monoclinic Ta₂PtTe₆ (C2/m, #12), under 2 GPa pressure by r2SCAN+D3(BJ) -> N(E) within ~0.2 eV of EF 0.393 states/eV per atom
Au7Cu2 (P-31m) by EAM (force field) -> elastic stiffness c44 30.46 GPa, Poisson's ratio from the Hill-averaged bulk and shear moduli 0.402, isotropic aggregate VP 3.450 km s⁻¹, speed of sound (shear waves, polycrystal) 1.395 km s⁻¹, Debye temperature (elastic) 186.8 K
InAl3P4 (Amm2), +2% biaxial strain in the (100) plane, other dimensions held by hybrid DFT (HSE06) -> calculated Eg 2.06 eV
monoclinic Ti₂MgN (C2/m, #12), with the lattice vectors of MgZr₂N by hybrid DFT (HSE06) -> calculated Eg 0.00 eV
trigonal Sn₂VS₄Se₂ (P3̄m1, #164) by rev-vdW-DF2 -> heat of formation -0.52 eV/atom
WHfSiGe3 (C2) by PET-OMat-S (machine-learned potential) -> GH 88.53 GPa, Hill-averaged Young's modulus 221.2 GPa, Poisson's ratio from the Hill-averaged bulk and shear moduli 0.249, isotropic aggregate VP 5.036 km s⁻¹, speed of sound (shear waves, polycrystal) 2.912 km s⁻¹, Debye temperature (elastic) 380.9 K
CaCuCl4 (I4/mcm) by MACE-MPA-0 (machine-learned potential) -> atomic volume 23.7 Å^3/atom
tetragonal Mo₂Mn₅ (I4/mmm, #139) by hybrid DFT (HSE06) (remark: doubtful) -> heat of formation 0.28 eV/atom